First-principles data

compound  functional  density of states effective mass for electrons [m_0]  N$_C$ (300 K) [cm⁻³]  gap to the next-higher conduction band [eV]  valence-band hole effective mass [m_0]  density-of-states mass m$_d$* for holes [m_0]  300 K effective density of valence-band states N$_V$ [cm⁻³]
chalcopyrite ZnSiSb$_2$  r2SCAN+rVV10  0.85  2e+19  0.00  0.27  0.37  5.6e+18